First-principles data

compound, symmetry, system, method, result
tetragonal Sc5SiTe4, I4/m, +3% biaxial strain in the (001) plane, DFT-r2SCAN, strain along the (001) plane normal -1.059 %
monoclinic ordered Ag2GeS2Te0.5Se0.5, Cm, -, evGW0@r2SCAN, theoretical bandgap energy 1.39 eV
monoclinic W3Se3S2Te, Cm, +6.75% shear strain between [100] and [010], vdW-DF3-opt1, hole conductivity effective mass (directional harmonic mean) 0.900 mₑ
trigonal Li3AgSc4Se8, P-3m1, -, DFT-PBEsol, cell volume per atom 20.2 Å^3/atom